Simulation summary

Calculations on Au3La2Sb in Pmm2 with EV93 yield a N(E) within ~0.2 eV of EF of 0.510 states/eV per atom.